DFT results

* YAgS2 (P3m1): DFT (LDA) (remark: doubtful) m_e* 0.28 m0
* Pd3PtAg2S6 (P-3m1): r²SCAN+SOC (remark: doubtful) m_e* 0.29 m0
* ScVO4 (scandium vanadate) (C2/m): r²SCAN+D3(BJ) (remark: doubtful) m_e* 1.69 m0
* LiSeAsS (Pm): DFT-PBEsol m_e* 0.09 m0
* ZnIn2Cl4 (C2/m): rVV10 m_e* 0.84 m0
* BaZnOTe (P63mc): MS0 m_e* 0.19 m0
* LaHgPO (P4/nmm): DFT-r2SCAN m_e* 0.25 m0
* Pb4Sn2SeSTe4 (C2): DFT-r2SCAN (remark: doubtful) m_e* 0.16 m0
* Mg3MoAs4 (Pmn21): mBJ m_e* 1.01 m0
* Rb2SnMg2Te4 (C2/m): MS0 (remark: doubtful) m_e* 0.60 m0
* LaTi2TaO8 (I-4m2): DFT-r2SCAN m_e* 1.11 m0
* MgZn4Te5 (I-4m2): MS-PBEl m_e* 0.11 m0
* AgAuS (P21/m): rVV10 m_e* 0.14 m0
* Sc5GaN6 (Cm): r²SCAN+D3(BJ)-ATM (remark: doubtful) m_e* 0.94 m0
* Li3VSe4 (P-43m): DFT (LDA) m_e* 1.88 m0
* Na2BaS2 (I4/mmm): BEEF-vdW (remark: doubtful) m_e* 0.66 m0
* CaLa2ZrO6 (R-3): vdW-DF-cx+U+SOC (remark: doubtful) m_e* 2.92 m0
* In4Ga3AlP8 (P-4m2): AK13 m_e* 0.21 m0
* Cs2Li2Cd2TeSe3 (C2): DFT-r2SCAN m_e* 0.22 m0
* InGa4AlAs6 (P3m1): TASK m_e* 0.09 m0
* BaGe2Br6 (C2/m): optB88-vdW m_e* 0.54 m0
* CaAgSeI (R-3m): SCAN m_e* 0.35 m0
* Ba2Mg2As2O (P63/mmc): DFT-PBEsol m_e* 0.31 m0
* Pb6SSe5 (C2/m): DFT (LDA) (remark: doubtful: the gap is so narrow that the bands may be inverted) m_e* 0.10 m0